LiCuZrSe3 in No. 11; DFT-HSE06; calculated band gap: 0.82 eV
MnTe in Pnma; DFT-HSE06; calculated band gap: 2.78 eV; vs lab value: MnTe (NiAs type, P63/mmc): band gap = 1.3 eV
BaSrRuO4 in No. 107; DFT-HSE06; calculated band gap: 0.00 eV
Cs3SnPS7 in No. 2; DFT-HSE06; calculated band gap: 3.16 eV